Calculated properties

Compound; Method; Unrelaxed W_sep [J/m^2]; Equilibrium interlayer distance deq [angstrom]; WF of the contact [eV]; ΔE_vac on adding the sheet [eV]
Cu3Au(111)/1L-PtTe2 junction; r2SCAN+rVV10; 1.14; 2.53; 5.00; -0.440
TiN(100)/1L-WSSe (S side down) junction; r2SCAN+rVV10; 0.658; 2.97; 2.86; 0.645